Simulation summary

Calculations on the Si vacancy on Pt-terminated I4/mmm Pt2Si(101) (ideal cut, lowest-energy termination) with PBEsol + transition-state theory with r2SCAN vibrations (remark: the same calculation in r2SCAN missed its lab check on pure metals' adatoms; a lower path may exist; this ideal face wouldn't be stable in equilibrium) yield a log10 D of the defect itself, not weighted by its concentration, in cm²/s at 300 °C across [010] of -20.8, a log10 surface mass diffusivity δD [cm³/s], stoichiometric crystal, across [010], 100 °C of -64.2, a log10 surface mass diffusivity δD [cm³/s], stoichiometric crystal, across [010], 300 °C of -44.1 and a log10 surface mass diffusivity δD [cm³/s], stoichiometric crystal, across [010], 400 °C of -38.6.